Simulation summary

[DFT-LDA] Ba2YIrO6 [Fm-3m]: reflectivity at 58.4 nm (TDDFT) = 17.3 %, reflectivity at 30.4 nm (TDDFT) = 1.7 %, inverse absorption coefficient α⁻¹ at 58.4 nm from time-dependent density functional theory = 4.7 nm, inverse absorption coefficient α⁻¹ at 30.4 nm from time-dependent density functional theory = 18.3 nm
[r2SCAN meta-GGA] Mn2FeAl4 [C2/m]: reflectivity at 58.4 nm (TDDFT) = 6.5 %, reflectivity at 30.4 nm (TDDFT) = 0.21 %, inverse absorption coefficient α⁻¹ at 58.4 nm from time-dependent density functional theory = 26.7 nm, inverse absorption coefficient α⁻¹ at 30.4 nm from time-dependent density functional theory = 45.9 nm
[DFT-LDA] diamond cubic Si [Fd-3m]: reflectivity at 58.4 nm (TDDFT) = 5.2 %, reflectivity at 30.4 nm (TDDFT) = 0.17 %, inverse absorption coefficient α⁻¹ at 58.4 nm from time-dependent density functional theory = 107.3 nm, inverse absorption coefficient α⁻¹ at 30.4 nm from time-dependent density functional theory = 228.9 nm
[r2SCAN meta-GGA] MnIrBr6 [C2]: reflectivity at 58.4 nm (TDDFT) = 8.1 %, reflectivity at 30.4 nm (TDDFT) = 0.43 %, inverse absorption coefficient α⁻¹ at 58.4 nm from time-dependent density functional theory = 12.9 nm, inverse absorption coefficient α⁻¹ at 30.4 nm from time-dependent density functional theory = 64.7 nm